crystal, space group, case, theory, remark, result
amorphous phase of In-Ga-Zn-O with 5:1:6 cation stoichiometry, -, "In atom (bonded to 6 O; 3.80 Å from the defect) at an O vacancy holding one H (charge -1; as H on metal; the missing O was bonded to 1 In, 1 Ga and 1 Zn; nearest metals In at 1.7 Å, In at 2.0 Å, In at 2.3 Å, Zn at 2.3 Å and Zn at 3.7 Å)", HSE06 on r2SCAN geometries, "such values missed their lab check, which had only other elements; a learned potential made the glass; the structure isn't a minimum in HSE06; metals trap two of the electrons, and in HSE06 such forms are almost never as stable as charge +1; the sign means little, as η is near 1", ¹¹⁵In quadrupolar coupling constant C_Q -119 MHz
cubic BAs, F-43m, "Fe on B's site, with the pure elements as reservoirs", hybrid DFT (HSE06), a hybrid suits this metal reservoir poorly; not checked against measurements, E_form (E_F at midgap) 2.77 eV; lowest-formation-energy charge state at midgap -1 e; defect formation energy at the valence band maximum (q = +1) 2.54 eV; defect formation energy at the valence band maximum (q = 0) 2.80 eV; defect formation energy at the valence band maximum (q = -1) 3.68 eV
rearranged form of amorphous Si3N4 with F and NH, -, "one impact of a neutral 50 eV Ar atom, incident along the normal, on a line that passes 1.77 Å from H 0.7 Å above the top and 1.30 Å from N at the top, slab at 0 K", DFT (r2SCAN), "not checked against measurements; a longer run might end differently; one trajectory, not a mean; a learned potential made the glass", "post-impact energy of the relaxed slab and all species leaving it, kinetic energy excluded, with respect to the original slab and the isolated projectile 6.70 eV"
perovskite-type SrTiO3 in which lanthanum replaces 1 of the strontium atoms and aluminum replaces 1 of the titanium atoms in 4 formula units, -, "most energetically favorable configuration examined, (001) film with +1% biaxial misfit strain, symmetry P1", DFT (PBEsol), not checked against measurements; for one orientation of the dopants, "lowest Γ-point optical phonon frequency (20-atom cell, no LO-TO splitting) 30 cm^-1; highest zone-centre optical phonon frequency in the 20-atom cell without LO-TO splitting 803 cm^-1"
pair of (001) TiN electrodes separated by amorphous HfO2 and amorphous SiO2 (stack enriched in O by 1.7 atoms/nm²), -, Ti atom (bonded to 5 N at 2.02 to 2.16 Å and 1 F at 2.23 Å; bonded to the added F; in the electrode's outer plane against the amorphous SiO2) at F on O's site (2.1 Å into the amorphous SiO2 from the electrode's outer plane) in a stack, r2SCAN ΔSCF, atoms' shifts narrowly missed their lab check; one small model of the interface, Ti 2p BE shift vs. the same atom without the defect -0.73 eV
the gas-phase reaction AlCl2(NEtMe) → AlCl2(NHMe) + C2H4, -, -, transition-state theory on r2SCAN-D4//PBE0-D3(BJ), not checked against measurements, log10 of the HPL rate constant k∞ in s⁻¹ at 200 °C -19.5; log10 of the HPL rate constant k∞ in s⁻¹ at 300 °C -13.8; log10 of the HPL rate constant k∞ in s⁻¹ at 400 °C -9.7
gaseous SeEtCl, -, name: chloro(ethyl)selenium, PBE0-D3(BJ)//ωB97X-D3(BJ), not checked against measurements, vertical ionization potential 8.63 eV; adiabatic IP 8.53 eV; E(neutral) − E(anion) with both at the neutral equilibrium geometry 0.15 eV; adiabatic electron affinity (AEA) 1.46 eV; vertical detachment energy of the anion 2.88 eV
dititanium nitride, P42/mnm, "interstitial F diffusion, in the (001) plane, where transport is slowest", PBEsol + harmonic transition-state theory on rescaled r2SCAN geometries and vibrations, not checked against measurements, "base-10 logarithm of the diffusivity D (m²/s) at 100 °C -38.4; base-10 logarithm of the diffusivity D (m²/s) at 400 °C -24.5; base-10 logarithm of the diffusivity D (m²/s) at 800 °C -18.1; effective activation energy of diffusivity, −k_B d(ln D)/d(1/T), at 400 °C 2.29 eV; log₁₀[D₀/(m² s⁻¹)] at 400 °C -7.4"
SiCH3(ads) → CH3(ads) + Si(ads) on Si-terminated NiSi2(111), -, -, r2SCAN+rVV10//rev-vdW-DF2, not checked against measurements, "reaction energy relative to isolated adsorbed species, without coadsorbate interactions -0.48 eV"
SiC, P63mc, "4H polytype, in shear on (11-22) along [11-2-3], other stresses relaxed", DFT (r2SCAN), -, ε_⊥ (normal to the slip plane) at shear strain γ = 35% 16.5 %
La-substituted polar orthorhombic Hf0.5Zr0.5O2 with La on 6.25% of cation sites and 1.56% of the O sites vacant to compensate it, -, "(001) film, +3% biaxial strain, one Hf15Zr15La2O63 SQS, lowest-barrier unconstrained switching path found, 32 f.u.", r2SCAN+rVV10, not checked against measurements, ΔE_sw (switching barrier) 40.7 meV per formula unit
Si(111) with one F bonded to every outermost Si atom, -, "etch step (*Si)3Si• + FNO(g) → (*Si)3SiF + NO(g) (the dangling bond taking F from FNO), in-plane supercell area: 1.15 nm2", rev-vdW-DF2//r2SCAN+rVV10, r2SCAN+rVV10 missed its lab check on barriers; no saddle was found; semilocal DFT tends to lower or remove radicals' barriers, "overall energy barrier, desorption included (largest energy rise from any state to any later state) 0.15 eV"
gas-phase DEA reaction WO2Br + e⁻ → WOBr⁻ + O, -, -, CCSD(T)//ωB97X-D3(BJ), not checked against measurements; some of this molecule's thresholds have a large triples correction; a ground state's spin is unsure, thermochemical threshold E_th(0 K) 5.19 eV
amorphous SiCN:H dielectric whose H atomic fraction is 39% (represented by Si36N22C28H54), -, "reaction Si-H + H2S → Si-SH + H2 of one molecule with one Si-H bond, at one 1.49 Å bond picked as typical, with the attacked Si bonded to H at 1.49, N at 1.74, N at 1.75 and C at 1.88 Å, and the leaving H to 1 Si", transition-state theory on r2SCAN+rVV10, not checked against measurements; the glass is a bond-switching model; no tunnelling or back reaction, "lg A at 900 °C (prefactor A in s⁻¹, incl. ZPVE contribution) 13.5"
"antipolar orthorhombic (Pbca) HfO2 doped with 6.25 cat.% B, charge-compensated by oxygen vacancies on 1.56% of the O sites", -, "no applied stress, one SQS realization with cell contents Hf30B2O63", r2SCAN+rVV10, not checked against measurements, smallest of the three pseudocubic lattice parameters 5.024 Å; middle pseudocubic lattice parameter 5.029 Å; longest pseudocubic axis 5.202 Å
Ga dangling bond (backed by three As) with added H near the interface of HfO2 on GaAs(110), -, 0.9 Å inside GaAs from its lower (110) interface with HfO2 (interface 2), hybrid DFT (HSE06), one site in one model; a lower structure may be missing; not checked against measurements, "H binding energy at fixed charge state q = 0 (free-atom reference, positive = bound) 3.04 eV; energy cost of removing the bound H as a free atom with the Fermi energy at the valence band edge E_v of GaAs 1.92 eV; binding energy with respect to free atomic hydrogen for a mid-gap Fermi level in GaAs (positive means favourable) 2.55 eV; hydrogen binding energy referenced to the isolated atom in the n-type limit (Fermi energy at the CBM of GaAs, positive if favorable) 2.93 eV"